First-principles data

| formula | symmetry | functional | remark | enthalpy of mixing ΔH_mix from the C2/m end members Hf2TiSe6 and Sn2TiSe6 [meV atom⁻¹] |
|---|---|---|---|---|
| HfSnTiSe6 | Cm, no. 8 | HSE06+D3(BJ) | doubtful: the cell and its end members may not have kept one structure | 12.04 |